Computed values

Within GFN1-xTB (tight binding), GaAlAs2 in P1 is found to have a volume per atom of 22.8 A^3/atom. Within PBE, α-cristobalite O2Si (-1.5% [001] uniaxial strain, lateral dimensions fixed) is found to have a static dielectric constant κ of 4.0. In the lab, unstrained O2Si (cristobalite, P41212) shows a static permittivity of 3.81 (ceramic, microwave frequency). CuNaO in P4/mmm was studied in PBE, where its arithmetic mean of the Voigt and Reuss shear moduli equals 33.96 GPa, its modulus of elasticity (Hill average) equals 85.27 GPa, its highest phonon frequency at q = 0 for the cell used in the calculation equals 737.7 cm-1, its VRH Poisson's ratio equals 0.256, its polycrystalline P-wave velocity equals 5.180 km s⁻¹ and its transverse wave speed c_T in a polycrystalline solid equals 2.968 km s⁻¹. Ge2S5Sc2 in P-3m1 was studied in LDA, where its theoretical E_g (direct) equals 0.713 eV. Within LAK, AsIn3NP in P3m1 (+1.5% axial strain in the [0001] direction) is found to have a D(E) averaged from about 0.2 eV below to about 0.2 eV above E_F of 0.106 states/eV per atom. hexagonal diamond Sn was studied in PBEsol, where its lowest zone-centre optic mode frequency (negative when imaginary) equals 24.67 cm-1. ordered CaZr0.5Ti0.5O3 in P4mm was studied in PBE, where its lowest zone-centre optic mode frequency (negative when imaginary) equals 105.7 cm-1, its ⟨ε_∞⟩ equals 4.415, its static refractive index n(0) averaged over directions equals 2.101 and its birefringence n_∥ − n_⊥ relative to the optic axis equals -0.096. MgO3Zn2 in Imm2 (pressure: 15 GPa) was studied in PBE (remark: doubtful), where its hole effective mass (harmonic mean over directions) equals 0.730 m_e.